Calculated properties

CaMg4Y [F-43m], Mn substituting for Mg, 1 in 16 / optB88-vdW (remark: doubtful) / total magnetization of the cell: 3.966 μ_B
Mg2ZnO3 [P-3m1], V_Zn^{×}, biaxially strained by +3% in the (0001) plane ({111} in cubic notation), cell of 24 atoms / DFT-LDA / total magnetization of the cell: 1.994 μ_B / highest spin magnetic moment among all atomic sites: 0.191 μ_B
Cd8S7Se [Cmmm], As_S (site 2 of 3), 1 of 14 replaced / DFT-LDA (remark: doubtful) / total magnetization of the cell: 0.278 μ_B / highest spin magnetic moment among all atomic sites: 0.087 μ_B
Sc2InAlN4 [P2/m], Sr_Sc (site 1 of 2), biaxially strained by -0.5% in the ordered crystal's own (001) plane, 1 out of 8 / HSE (remark: doubtful) / total magnetization of the cell: 0.499 μ_B / highest spin magnetic moment among all atomic sites: 0.061 μ_B
Cd3Zn3TeS2Se3 [P31m], neutral Cd vacancy, 36-atom cell / GGA-PBE (remark: doubtful: the moment doesn't fit the electron count, so bands are partly filled on this k-mesh) / total magnetization of the cell: 0.727 μ_B / highest spin magnetic moment among all atomic sites: 0.104 μ_B
In3Ga3PAs5 [P3m1], C_As (site 2 of 5), 20% C doping / GGA-PBE (remark: doubtful) / total magnetization of the cell: 0.199 μ_B / highest spin magnetic moment among all atomic sites: 0.041 μ_B
YScN2 [C2/m], C_N (next to 2 Sc and 4 Y), 6.25% C doping / GGA-PBEsol (remark: doubtful) / total magnetization of the cell: 0.422 μ_B / highest spin magnetic moment among all atomic sites: 0.117 μ_B
NaLiMn2O4 [Pmm2], Ni substituting for Mn (site 2 of 2), 12.5% Ni / GGA-PBEsol / total magnetization of the cell: 27 μ_B / highest spin magnetic moment among all atomic sites: 3.589 μ_B
GeSi2 [Cm], V_Si^{×} (site 2 of 8), simulation box of 36 atoms / GGA-PBEsol (remark: doubtful) / total magnetization of the cell: 0.253 μ_B / highest spin magnetic moment among all atomic sites: 0.033 μ_B
GaAl4P5 [Imm2], neutral Ga-on-P antisite (next to 4 Al), 30-atom cell / DFT-LDA (remark: doubtful: the moment doesn't fit the electron count, so bands are partly filled on this k-mesh) / total magnetization of the cell: 0.608 μ_B / highest spin magnetic moment among all atomic sites: 0.081 μ_B
Li2TaNbO6 [R3], V_Ta^{×}, simulation box of 40 atoms / GGA-PBEsol / total magnetization of the cell: 5.001 μ_B / highest spin magnetic moment among all atomic sites: 0.820 μ_B
cubic Mg3P2, V_P^{×} (site 2 of 2), simulation box of 40 atoms / GGA-PBE (remark: doubtful: the moment doesn't fit the electron count, so bands are partly filled on this k-mesh) / total magnetization of the cell: 0.849 μ_B / highest spin magnetic moment among all atomic sites: 0.015 μ_B